1. ordered Ge0.25Si0.75 (space group P-6m2), P substituting for Si (site 1 of 3), 1 in 24: PET-MAD-S 1.6 (machine-learned potential) energy of substitution 0.00 eV
2. CdGeN2 (space group P3m1): DFT-PBE near-Fermi-level density of states (DOS, window half-width ≈ 0.2 eV) 0.128 states/eV per atom
3. ordered Mg0.5Zn0.5O (space group C2/m), neutral Mg vacancy, 48-atom cell, from the pure elements: DFT (LDA) (remark: doubtful: it includes the strain energy of another functional's geometry) formation enthalpy 8.22 eV
4. (1 1 0) anatase-type ZrO2 surface, 8.5 Å film: HSE06@PBE CBM depth below vacuum 1.95 eV; vs experimental value: ZrO2 (phase not stated): electron affinity = 2.5 eV
5. CaMg2Bi2, (11-20)-oriented slab, about 10 Å thick, with As for the outermost Bi: DFT-HSE06 calculated smallest direct gap 1.132 eV
6. VNiSi (space group F-43m), (110) surface, 7.7 Å film: DFT-PBEsol surface energy σ 2.18 J m-2
7. ordered Zr0.5Ti0.5Si0.5Ge0.5 (space group Pm): DFT-PBEsol near-Fermi-level density of states (DOS, window half-width ≈ 0.4 eV) 0.410 states/eV per atom
8. CuScAsCl (space group R3m): DFT (LDA) near-Fermi-level density of states (DOS, window half-width ≈ 0.2 eV) 0.879 states/eV per atom, average v_F 2.652 10⁵ m/s
9. CuPt-ordered Ga2AsSb (space group R3m), (11-20) surface, 8.5 Å film: PET-OMat-S (machine-learned potential) surface energy σ 0.44 J m-2
10. Sb2Se2Te, neutral Sb-on-Se antisite in a sheet, 35-atom cell, from the pure elements: DFT-PBEsol formation enthalpy 1.07 eV
11. Nb6CN2 (space group P-31m): DFT-PBEsol (remark: doubtful: it includes the strain energy of another functional's geometry) formation energy -1.01 eV/atom
12. NbWMo2Se8 (space group P-6m2), As substituting for Se (site 4 of 4), 1 in 24: r²SCAN+D3(BJ) energy of substitution 1.57 eV
13. (11-20) CsLuS2 surface (space group R-3m), 5.9 Å film: DFT-r2SCAN CBM depth below vacuum 1.81 eV
14. YTiGe (space group P4/nmm), (100) surface, 4.0 Å film: DFT (LDA) near-Fermi-level density of states (DOS, window half-width ≈ 0.2 eV) 1.786 states/eV per atom
15. MoSSe (space group P-3m1), neutral Se vacancy, 24-atom cell: r²SCAN+D3(BJ) mean outward relaxation of the nearest neighbours around the defect -0.055 Å, largest displacement of a host atom 0.056 Å
16. (0 0 1) orthorhombic PdGe surface, 12.7 Å film: DFT-PBE near-Fermi-level density of states (DOS, window half-width ≈ 0.2 eV) 0.488 states/eV per atom
17. TiCuAl (space group P3m1), (11-20) surface, 6.9 Å film: DFT-PBE average nearest-neighbour interatomic distance 2.591 Å, geometric slab thickness excluding atomic radii 5.528 Å, minimum interatomic distance 2.484 Å
18. ordered Rb0.5K0.5Br0.5I0.5 (space group P4/mmm), Ba substituting for Rb, 12.5% Ba: DFT-PBE (remark: doubtful) total magnetization of the cell 0.340 μ_B, highest spin magnetic moment among all atomic sites 0.006 μ_B
19. ThCr2Si2-type BaRu2As2, P substituting for As, 1 in 10: PET-OMAD-S (machine-learned potential) energy of substitution -0.80 eV
20. InSe (space group Pnnm), (010) surface, 22.1 Å film: DFT-PBE (remark: doubtful: it includes the strain energy of another functional's geometry) surface energy σ 0.42 J m-2
21. (1 0 0) MgSiO3 surface (space group C2/m), 12.6 Å film: HSE06@PBE ionization energy 9.10 eV
22. YCI (space group C2/m): DFT (LDA) (remark: doubtful: it includes the strain energy of another functional's geometry) formation energy -1.10 eV/atom
23. ordered AuZn0.25Cd0.75 (space group R-3m): DFT-PBEsol volumetric mass density 13.99 g cm⁻³, average nearest-neighbour interatomic distance 2.872 Å, unit-cell parameter a 5.955 Å, unit-cell parameter c 13.80 Å, avg. distance from Cd to its 12 NNs 2.925 Å, avg. distance from Zn to its 12 NNs 2.925 Å
24. A15 Cr3Si: DFT-PBE near-Fermi-level density of states (DOS, window half-width ≈ 0.4 eV) 0.678 states/eV per atom